a-Hf0.62Al0.27La0.11O1.81 by r2SCAN+rVV10 (remark: a learned potential made the glass) → Cahill-Pohl minimum thermal conductivity at 300 K 0.95 W/(m K), Cahill-Pohl minimum thermal conductivity at high temperature 1.1 W/(m K), longitudinal speed of sound 5.00 km/s, transverse speed of sound 2.66 km/s
a-Si0.5Ca0.4P0.1O1.65 by r2SCAN+rVV10 (remark: a learned potential made the glass) → Cahill-Pohl minimum thermal conductivity at 300 K 1.0 W/(m K), Cahill-Pohl minimum thermal conductivity at high temperature 1.2 W/(m K), longitudinal speed of sound 5.71 km/s, transverse speed of sound 3.20 km/s